Calculated properties

We ran DFT-PBEsol on NbAg$_{3}$Se$_{4}$ (P-43m) and found that its static dielectric constant ε$_{0}$ is 6.4.